Computed values

La2InSn (No. 74) by r2SCAN meta-GGA → states at Fermi level with spin-orbit coupling 0.59 per eV per atom
Hf2Fe5SiB2 (No. 127) by r2SCAN meta-GGA → states at Fermi level with spin-orbit coupling 0.43 per eV per atom, cohesive energy with spin-orbit coupling 5.56 eV/atom
Y2PtSe (No. 160) by r2SCAN+rVV10 → states at Fermi level with spin-orbit coupling 0.31 per eV per atom
Hf3ZrAu2 (No. 99) by r2SCAN meta-GGA → states at Fermi level with spin-orbit coupling 0.33 per eV per atom